C–Ag pair (neutral atoms, isolated), state: lowest found, energy reference: free atoms; scalar-relativistic r2SCAN (remark: not checked against measurements); interatomic potential at 1.6 Å: -0.449 eV; interatomic potential at 1.8 Å: -1.742 eV
Zn–Cs pair (neutral atoms, isolated), state: lowest found, energy reference: free atoms; scalar-relativistic MP2 (remark: not checked against measurements); interatomic potential at 0.45 Å: 3274.3 eV; interatomic potential at 0.5 Å: 2352.6 eV; interatomic potential at 0.6 Å: 1312.2 eV; interatomic potential at 0.7 Å: 779.9 eV; interatomic potential at 0.8 Å: 472.2 eV; interatomic potential at 0.9 Å: 287.7 eV
an isolated pair of neutral Ar and Nb atoms, lowest electronic state found, relative to the separate atoms; scalar-relativistic Hartree-Fock (remark: not checked against measurements); interatomic potential at 1.2 Å: 61.86 eV; interatomic potential at 1.3 Å: 43.47 eV; interatomic potential at 1.4 Å: 30.84 eV; interatomic potential at 1.5 Å: 21.84 eV; interatomic potential at 1.6 Å: 15.38 eV; interatomic potential at 1.8 Å: 7.447 eV
H–Sr pair (neutral atoms, isolated), state: lowest found, energy reference: free atoms; scalar-relativistic CCSD(T) (remark: not checked against measurements); interatomic potential at 0.6 Å: 65.91 eV; interatomic potential at 0.7 Å: 41.28 eV; interatomic potential at 0.9 Å: 18.05 eV; interatomic potential at 1 Å: 12.17 eV; interatomic potential at 1.1 Å: 8.183 eV; interatomic potential at 1.2 Å: 5.352 eV